Calculations on HgBe$_{7}$S$_{5}$Se$_{3}$ [P3m1, No. 156] with DFT-r2SCAN yield a volumetric mass density of 4.102 g/cc, an average nearest-neighbor distance of 2.162 angstrom, a unit cell dimension a of 3.591 angstrom, a lattice constant c of 23.95 angstrom and a mean Hg-site bond distance (CN = 4) of 2.502 angstrom. With HSE06+D3, we obtain for LaClAt$_{2}$ [R3m, No. 160] a volumetric mass density of 6.168 g/cc, an average nearest-neighbor distance of 3.183 angstrom, a unit cell dimension a of 4.866 angstrom, a lattice constant c of 23.41 angstrom and a mean Cl-site bond distance (CN = 3) of 2.810 angstrom. Calculations on MgSiBi2 [P4/mmm] with DFT-r2SCAN yield a volumetric mass density of 7.739 g/cc, an average nearest-neighbor distance of 3.212 angstrom, a unit cell dimension a of 3.901 angstrom, a lattice constant c of 6.632 angstrom and a mean Si-site bond distance (CN = 10) of 3.227 angstrom. Calculations on tin monosulfide (SnS) [P2$_{1}$/m, No. 11] with r²SCAN+rVV10 yield a volumetric mass density of 5.168 g/cc, an average nearest-neighbor distance of 2.623 angstrom, a unit cell dimension a of 4.249 angstrom, a b-axis lattice constant of 4.016 angstrom, a lattice constant c of 5.977 angstrom and a β (conventional cell) of 108.2 °. In experiments on SnS (herzenbergite, GeS type, Pnma), the density is 5.197 g/cm³ (298 K, X-ray diffraction). With DFT-PBEsol, we obtain for the strontium magnesium lead telluride SrMg$_{2}$PbTe$_{4}$ [P2/m, No. 10] a volumetric mass density of 5.876 g/cc, an average nearest-neighbor distance of 3.040 angstrom, a unit cell dimension a of 7.580 angstrom, a b-axis lattice constant of 4.394 angstrom, a lattice constant c of 7.674 angstrom and a β (conventional cell) of 109.3 °. With DFT-PBEsol, we obtain for SrC2 [P-1] a volumetric mass density of 3.320 g/cc, an average nearest-neighbor distance of 1.760 angstrom, a unit cell dimension a of 4.087 angstrom, a b-axis lattice constant of 4.096 angstrom, a lattice constant c of 4.149 angstrom and a mean Sr-site bond distance (CN = 10) of 2.917 angstrom. In the lab, SrC2 (I4/mmm) shows a density of 3.26 g/cm³ (X-ray density). Calculations on K2PdTe2 [Cmc21] with DFT-r2SCAN yield a volumetric mass density of 4.327 g/cc, an average nearest-neighbor distance of 2.989 angstrom, a unit cell dimension a of 4.031 angstrom, a b-axis lattice constant of 12.77 angstrom, a lattice constant c of 13.12 angstrom and a mean Te-site bond distance (CN = 2) of 2.665 angstrom. Calculations on Al4B3As7 [R3m] with DFT-r2SCAN yield a volumetric mass density of 4.153 g/cc, an average nearest-neighbor distance of 2.220 angstrom, a unit cell dimension a of 3.746 angstrom, a lattice constant c of 65.62 angstrom and a mean Al-site bond distance (CN = 4) of 2.389 angstrom.